Simulation summary

Task: estimate the r2SCAN result for a C atom occupying a Si lattice site next to a Si monovacancy in β-silicon nitride (No. 176) (most favourable atomic arrangement for each defect charge) (remark: the spin is unsure; the supercell may bias an open shell's anisotropy; not checked against measurements).
Answer: rate of change of formation energy with (001) in-plane biaxial tensile strain at charge 0 -81 meV/%, strain sensitivity of the defect formation energy under [100] uniaxial tensile stress, signed minimum over orientations (q = 0) -171 meV/% and rate of change of the formation energy with uniaxial-stress tensile strain along [100], q = 0, highest value over orientations 135 meV/%

Q: What does r2SCAN give for cubic Ru (ruthenium) (No. 225) (constant hydrostatic P = 8 GPa, tension ∥ [111], other σij relaxed, σ and ε referenced to the state under P alone) (remark: past the first instability in r2SCAN)?
A: The lateral strain normal to both the tensile axis and [1-10] at 5% elongation is -0.8 %, the lateral strain normal to both the tensile axis and [1-10] at 7.5% elongation is -1.2 %, the lateral strain normal to both the tensile axis and [1-10] at 10% elongation is -1.5 %, the lateral strain normal to both the tensile axis and [1-10] at 12.5% elongation is -1.8 %, the lateral strain normal to both the tensile axis and [1-10] at 15% elongation is -2.1 % and the lateral strain normal to both the tensile axis and [1-10] at 17.5% elongation is -2.5 %.

Q: What does r²SCAN-D4/SMD//B3LYP-D4 give for the oxidation of the Si–H bond in the SiGe cluster model Si(GeH3)3–H by ClO⁻ in water (microsolvated by 3 additional H2O, c(etchant) = 1 mol/L, oxidation in multiple steps) (remark: this method missed its lab check; the change with temperature is unreliable; only the oxidant's O transfer was searched, and its Cl transfer may be much faster)?
A: The base-10 logarithm of the per-bond Eyring rate in s⁻¹ at 80 °C and an etchant concentration of 1 mol L⁻¹ is 3.8.

Q: What does HSE06 on r²SCAN geometries give for an O atom (of a hydroxyl; neighbours In at 2.22 Å (which has 5 O), In at 2.30 Å (6 O), In at 2.38 Å (6 O); H at 0.980 Å; 0.98 Å from the defect) at interstitial H (charge +1; as a hydroxyl; nearest metals In at 2.4 Å, In at 2.6 Å, In at 2.7 Å, In at 2.9 Å and In at 3.0 Å) in amorphous In2O3 (remark: such values missed their lab check; a learned potential made the glass)?
A: The ¹⁷O QCC (C_Q) is -4.70 MHz and the asymmetry parameter η of the electric field gradient tensor is 0.18.

Q: What does r²SCAN+rVV10 give for zinc blende GaN with Sr on 25% of the cation sites and Ge on 25% of the cation sites (stress-free, one quasi-random Ga24Sr12Ge12N48 cell)?
A: The CN_eff(N) is 3.0 and the mean bond distance of N to its bonded neighbours is 1.938 angstrom.

Q: What does r2SCAN give for the (100) facet of cubic HfC (hafnium carbide) (No. 225) (16.2 Å thick slab, relaxed (1×1) surface cell, cleaved between planes 2.32 Å apart, both surfaces terminated by Hf and C)?
A: The E_vac − EF is 4.19 eV.
In experiments on the (100) surface of HfC (Fm-3m), the work function is 3.26 eV (single crystal, (100) face, cold field emission tip, from FN slope and energy distribution, field emission FN plot).

Q: What does HSE06-D3(BJ)//r²SCAN+rVV10 give for the reaction Ga* + 3 F* + 2 THF(g) → Ga vacancy + GaF3(THF)2(g) at a top Ga atom (originally bonded to 3 F and 2 O) on fluorinated β-Ga2O3(010) with 11.6×10¹⁴ F/cm² (in-plane supercell area: 1.37 nm2) (remark: not checked against measurements; the surface is metastable, as it has a lower form)?
A: The energy of the overall reaction per atom removed is 2.29 eV.

Task: estimate the ωB97X-D3(BJ) result for the gas-phase protolysis Rh(hfac)(CO)2 + H2O2 → Rh(OOH)(CO)2 + Hhfac (Hhfac: hexafluoroacetylacetone (enol), hfac: hexafluoroacetylacetonate).
Answer: length of the newly formed Rh–O bond in the first product 1.97 angstrom, Mayer bond order of the first product's new rhodium–oxygen bond 0.87, Hirshfeld partial charge on the Rh atom of the first product 0.22 e, r_H–O (new bond in product 2) 0.99 angstrom and Mayer's bond order for the new hydrogen-oxygen bond in the second-listed product 0.88

Q: What does r2SCAN give for monoclinic (P21/c) ZrO2 with Sr on 3.12% of the cation sites, compensating vacancies on 1.56% of the O sites and uncompensated vacancies on 3.12% of the O sites (stress-free, one quasi-random Zr31SrO61 cell) (remark: not checked against measurements)?
A: The energy difference from the polar Pca2_1 phase, E − E(Pca2_1) is -28.8 meV per formula unit.

Q: What does RPBE//rev-vdW-DF2 give for the reaction Co(tmeda)(C2H5)Cl* → Co(tmeda)Cl* + C2H5* on Co(0001) (tmeda: tetramethylethylenediamine) (remark: the path may rise further; the barrier may be far too high, as the path may not begin at the reactant's lowest pose; only an estimate, as no saddle converged)?
A: The transition-state energy relative to the adsorbed reactant is 1.53 eV.

Task: estimate the r²SCAN ΔSCF result for Si on Y's site next to a vacancy of O in cubic Y2O3 (Ia-3) (charge +3, on the Y site with 6 O at 2.25 to 2.33 Å, atom: O with 1 Si at 1.67 Å and 3 Y at 2.37 to 2.94 Å, 1.7 Å from the defect) (remark: such values missed their lab check).
Answer: binding-energy shift of the O 1s photoemission peak from its position in the defect-free material 1.78 eV, initial-state contribution to the O 1s core-level shift relative to the perfect crystal 1.51 eV and final-state contribution to the O 1s core-level shift relative to the perfect crystal 0.27 eV

Q: What does r²SCAN ΔSCF give for a Ga atom (neighbours O at 1.80, 1.85, 1.88 and 1.90 Å; nearest metal Ga at 3.18 Å) in amorphous mixed oxide of indium, gallium and zinc in the atomic proportions 2:3:1 (quenched structure 5, no defects) (remark: not checked against measurements; a learned potential made the glass)?
A: The Ga 2p core-level shift (CLS) from the mean Ga binding energy in the pristine film is -0.17 eV.